HSE06 run on an O vacancy near the interface of amorphous HfO2 on amorphous In2O3, 3.0 Å into the amorphous HfO2 from interface 2, at a site bonded to 3 Hf (remark: one site in one model) finished: net spin magnetic moment in charge state +2 = 0.00 Bohr magnetons, shortest Hf···Hf separation across the vacancy, charge state +2 = 3.42 angstrom
RPBE//rev-vdW-DF2 run on the reaction Hf(NH3)Cl2* → HfCl2* + NH3* on Hf/N-terminated HfN(100) (remark: this method puts whole depositions too far uphill; the program warned about an electronic state) finished: reaction energy relative to isolated adsorbed species, without coadsorbate interactions = 0.12 eV